[DFT-PBEsol] SrB2PtO6 [R-3], Co substituting for B, 1 in 8 (remark: doubtful: two programs disagree under PBEsol): substitution energy E_sub = 5.17 eV
[DFT-PBEsol] Nb3Hf2C2N3 [C2/m]: V/N = 11.2 Å^3/atom
[DFT-PBEsol] Ga2Cu3NiHf2(11-20) slab [P3m1], t_film = 6.2 Å: electronic density of states near the Fermi level (within about 0.2 eV) = 0.793 states/eV per atom
[hybrid DFT (HSE06)] Cu2PtMn(100) slab [I4/mmm], t_film = 3.7 Å: computed band-gap energy = 0.00 eV
[PET-MAD-S 1.6 (machine-learned potential)] Al3Cu7Ag2 [Imm2]: frequency of the lowest Γ-point optical mode (negative values denote imaginary frequencies) = 81.05 cm-1
[DFT-PBEsol] FeCo6Ni2 [C2/m]: net magnetization = 1.49 μB per atom
[DFT-PBEsol] HfSi2 [C2/c]: electronic density of states near the Fermi level (within about 0.4 eV) = 0.264 states/eV per atom
[hybrid DFT (HSE06)] GaCu4Te5(11-20) slab [R3m], t_film = 8.3 Å: computed band-gap energy = 0.00 eV
[DFT (r2SCAN)] SnYBa2O6 [Fm-3m], F replacing O, 1 in every 18 substituted: substitution energy E_sub = -3.60 eV
[MVS] SnCaBa, slab cut parallel to the (001) plane, approximately 10 Å thick, with Pd on the outermost Ba sites: computed band-gap energy = 0.00 eV
[r²SCAN+D3(BJ)-ATM] ZnRh5 [P4/mmm]: V/N = 13.6 Å^3/atom
[DFT (r2SCAN)] MnCu3La2Ge4 [C222], In replacing Ge (site 1 of 3), 1 in every 12 substituted: unit-cell parameter a = 6.050 Å, b lattice parameter = 6.030 Å, lattice constant c = 10.31 Å, mean dopant-site bond length (CN = 4) = 2.603 Å, ΔV/V (per-atom volumes) = 1.264 %
[hybrid DFT (HSE06)] Al6Ga2Sr [P4/mmm], neutral missing Ga atom, 36-atom cell, μ_i = μ_i(pure element) (remark: doubtful: it includes the strain energy of another functional's geometry): formation energy E_f = 0.73 eV
[HSE06+D3(BJ)] Pt5S4Se3Te3 [P1], P replacing S (site 4 of 4), 1 in every 8 substituted: substitution energy E_sub = 0.43 eV
[r²SCAN+D4] GaLiRb2F6 [R-3m], Al replacing Ga (site 2 of 2), 1 in every 4 substituted: computed maximum gap around the Fermi energy = 7.493 eV, computed highest occupied to lowest unoccupied eigenvalue gap = 7.493 eV
[DFT (r2SCAN)] Ni9Fe2Cr [P4/mmm], neutral missing Ni atom (site 3 of 4), 48-atom host supercell: average nearest-neighbor outward relaxation at the defect site = -0.024 Å, largest displacement magnitude among host-lattice atoms = 0.061 Å
[DFT-PBEsol] NiAgCu5 [I4mm], (100) surface, 3.9 Å film: electronic density of states near the Fermi level (within about 0.2 eV) = 0.573 states/eV per atom, spin polarisation near the Fermi level = -33.03 %, largest local spin magnetic moment μ_spin = 0.642 μB
[DFT (r2SCAN)] WTi2Cr2C5 [R-3m], Bi replacing W, 1 in every 4 substituted: electronic density of states near the Fermi level (within about 0.4 eV) = 0.377 states/eV per atom, spin polarisation near the Fermi level = 36.75 %, total spin magnetic moment of the cell = 14.93 μB, largest local spin magnetic moment μ_spin = 2.027 μB
[DFT (LDA)] SnGe9Si6 [R3m], neutral missing Ge atom (site 5 of 9), 48-atom host supercell: computed highest occupied to lowest unoccupied eigenvalue gap = 0.000 eV
[PET-MAD-S 1.6 (machine-learned potential)] InPtMg2Sr [I4mm], Hg replacing In, 1 in every 5 substituted: substitution energy E_sub = -0.19 eV
[r²SCAN+D3(BJ)] WIr3ZrHf [R3m]: ΔE_f = -0.69 eV/atom
[hybrid DFT (HSE06)] Sc3Sb2Te [P6_3/mmc]: electronic density of states near the Fermi level (within about 0.4 eV) = 0.326 states/eV per atom
[DFT-PBEsol] Bi4ZnMgBa4 [I222]: V/N = 37.3 Å^3/atom
[hybrid DFT (HSE06)] Au3K2CsSb2 [R-3m], Ba replacing Cs, 1 in every 4 substituted: computed maximum gap around the Fermi energy = 1.005 eV, computed highest occupied to lowest unoccupied eigenvalue gap = 0.000 eV
[DFT (r2SCAN)] GaAl3Au2Ti2 [Fmmm]: electronic density of states near the Fermi level (within about 0.4 eV) = 0.454 states/eV per atom, mixing energy relative to TiAuAl2 and TiAuGa2 in the P4/mmm structure = 0.678 meV atom⁻¹
[PBEsol+D3] Bi2I5Br [P1] (remark: doubtful: it includes the strain energy of another functional's geometry): mixing energy relative to BiBr3 and BiI3 in the R-3 structure = 3.661 meV atom⁻¹
[DFT-PBEsol] SnAuAs [C2]: V/N = 24.2 Å^3/atom
[DFT-PBEsol] GaCu2AgS4 [I-42m], As replacing S, 1 in every 16 substituted: electronic density of states near the Fermi level (within about 0.4 eV) = 0.554 states/eV per atom
[hybrid DFT (HSE06)] InScN2(010) slab [Pmc2_1], t_film = 6.1 Å: electron affinity χ = 3.54 eV
[r²SCAN+rVV10] ZnCa4O5(110) slab [I4], t_film = 10.4 Å: valence band maximum below the vacuum level = 3.68 eV
[r²SCAN+SOC] Sc5Sb4S [I4/mmm] (remark: doubtful: it includes the strain energy of another functional's geometry): ΔE_f = -1.29 eV/atom
[DFT-PBEsol] Sn2Fe [Fmmm], Cd replacing Sn (site 2 of 2), 1 in every 24 substituted: electronic density of states near the Fermi level (within about 0.4 eV) = 0.557 states/eV per atom, total spin magnetic moment of the cell = 0.000 μB, largest local spin magnetic moment μ_spin = 1.716 μB